Simulation summary

B3LYP-D4/C-PCM with 12 explicit outer waters predicts that aqueous [SbF(OH)5]⁻ (octahedral, singlet) has an average first-shell Sb–F distance of 1.991 Å, an average Sb–O(hydroxide) bond length of 2.008 Å, a number of hydrogen bonds donated to outer-sphere water molecules of 4 and a number of hydrogen bonds donated to the solute by outer-shell water molecules of 7.
B3LYP-D4/C-PCM with 12 explicit outer waters gives the monoanion [SbF6]⁻ in water solution (S = 0 state in an octahedral environment) an average first-shell Sb–F distance of 1.931 Å, a number of hydrogen bonds donated to outer-sphere water molecules of 0.00 and a number of hydrogen bonds donated to the solute by outer-shell water molecules of 4.